{"compound": "monoclinic MgHf2Ti3N6 (1 0 -1)", "space_group": "C2/m, #12", "method": "r2SCAN meta-GGA", "surface energy [J/m2]": 1.52}
{"compound": "Be2In3Al2Si2N9", "space_group": "P1", "system": "no spin", "method": "r2SCAN meta-GGA", "formation energy [eV/atom]": -0.97}
{"compound": "tetragonal Mg12SbTe10I", "space_group": "P-4m2, #115", "method": "HSE06 hybrid DFT", "calculated band gap [eV]": 2.15}
{"compound": "monoclinic K2TiO2(O2)", "space_group": "C2/c, #15", "method": "HSE06 hybrid DFT", "volume [Å³/atom]": 15.0}
{"compound": "triclinic WAs2O7", "space_group": "P1, #1", "method": "r2SCAN+U", "formation energy [eV/atom]": -1.66}
{"compound": "cubic ZnIn2Se4", "space_group": "Fd-3m, #227", "method": "HSE06 hybrid DFT", "calculated band gap [eV]": 1.19, "expt.": "ZnIn2Se4 (phase not stated): band gap 1.82 eV (one of three discrepant reported values)"}
{"compound": "Pr2TeSe2", "space_group": "I-42d", "method": "r2SCAN+rVV10", "volume [Å³/atom]": 28.9}
{"compound": "tetragonal Mg2RhAuSb2 (1 1 0)", "space_group": "I-42d, #122", "method": "RPBE", "adsorption energy of H by RPBE [eV]": -0.22}
{"compound": "trigonal Ni2RuPt4Ag2", "space_group": "P-3m1, #164", "method": "r2SCAN meta-GGA", "volume [Å³/atom]": 14.6}
{"compound": "trigonal LaWCoNiSi2", "space_group": "P3m1, #156", "method": "DFT (PBEsol)", "volume [Å³/atom]": 16.0}
{"compound": "trigonal CsNb12C8Se8", "space_group": "P-3m1, #164", "method": "r2SCAN meta-GGA", "bulk modulus [GPa]": 59}
{"compound": "orthorhombic HfSn3O8", "space_group": "Pmn2_1, #31", "method": "HSE06 hybrid DFT", "calculated least direct gap [eV]": 3.18, "calculated band gap with spin-orbit coupling [eV]": 3.19}
{"compound": "tetragonal Be4ThO6", "space_group": "I-42m, #121", "method": "r2SCAN meta-GGA", "volume [Å³/atom]": 9.1}
{"compound": "Zr5Sb3N", "space_group": "P63/mcm", "method": "r2SCAN meta-GGA", "shear modulus [GPa]": 66, "Young's modulus [GPa]": 169}
{"compound": "trigonal SrPbIn2Ge8N14", "space_group": "P3, #143", "method": "r2SCAN meta-GGA", "electronic permittivity by r2SCAN": 6.02}
{"compound": "tetragonal LaSbTe (0 0 1)", "space_group": "P4/nmm, #129", "method": "DFT-LDA", "work function [eV]": 5.36}
{"compound": "Mn3Fe", "space_group": "Pmmm", "method": "r2SCAN meta-GGA", "bulk modulus [GPa]": 83}
{"compound": "Ag2W2O7", "space_group": "P-1", "method": "r2SCAN meta-GGA", "formation energy [eV/atom]": -1.75}
{"compound": "rhombohedral K2Mg3Cl8", "space_group": "R-3m, #166", "method": "r2SCAN+rVV10", "formation energy [eV/atom]": -2.25}
{"compound": "PtCr2O6", "space_group": "P42/mnm", "system": "(110) surface", "method": "r2SCAN meta-GGA", "surface energy [J/m2]": 1.26}
{"compound": "monoclinic Na4PbMgIn2Se2S6", "space_group": "P2/m, #10", "method": "r2SCAN meta-GGA", "bulk modulus [GPa]": 47}
{"compound": "tetragonal TlInTeSe4", "space_group": "I-4, #82", "method": "r2SCAN+rVV10", "volume [Å³/atom]": 28.9}
{"compound": "Ta3CrC4", "space_group": "Pm-3m", "method": "DFT (PBEsol)", "largest atomic moment [μB]": 1.85, "magnetisation [T]": 0.28, "size of the spin polarisation at Fermi level [%]": 9, "lead of parallel spins over the best other order [meV per magnetic atom]": 51}
{"compound": "monoclinic MoB2O6 (0 0 1)", "space_group": "P2_1, #4", "method": "r2SCAN+U+rVV10", "surface energy [J/m2]": 0.34}
{"compound": "BaCuO2", "space_group": "P42/mmc", "method": "r2SCAN+U, at 300 K with vibrations", "volume at 300 K with vibrations by r2SCAN+U [Å³ per atom]": 15.31}
{"compound": "alpha-Ga2O3 (0001)", "space_group": "R-3c, #167", "method": "r2SCAN+rVV10", "surface energy [J/m2]": 1.48}
{"compound": "monoclinic Na3MgAlSnO6", "space_group": "C2, #5", "method": "r2SCAN meta-GGA", "formation energy [eV/atom]": -2.37}
{"compound": "tetragonal Ni8Pd", "space_group": "I4/mmm, #139", "method": "r2SCAN meta-GGA", "bulk modulus [GPa]": 214}
{"compound": "tetragonal RbMnZnAs2", "space_group": "P4_2/mmc, #131", "method": "r2SCAN meta-GGA", "bulk modulus [GPa]": 31}
{"compound": "tetragonal Ta2Pt", "space_group": "P4/nmm, #129", "method": "r2SCAN meta-GGA", "net magnetic moment [μB/atom]": 0.00}
{"compound": "Sr3As2S6", "space_group": "R3c", "method": "optB86b-vdW", "volume [Å³/atom]": 24.7}
{"compound": "KHf3TaSb2S12", "space_group": "P2", "method": "r2SCAN meta-GGA", "net magnetic moment [μB/atom]": 0.00}